{"formula": "freestanding (010)-oriented HfO₂ thin film 6 cation layers thick, cut from the ferroelectric orthorhombic Pca2_1 phase", "case": "polarization along c, HCl adsorbed on both sides, 2 per side per 26 Å² surface cell", "xc": "r2SCAN+rVV10", "remark": "not checked against measurements", "surface excess stress parallel to the cell edge of length 5.04 Å (positive values indicate tension) [N/m]": -2.09, "tension-positive surface stress at right angles to the cell's 5.04 Å side [N/m]": -2.37, "magnitude of the surface shear stress along the 5.04 Å cell edge [N/m]": 0.01}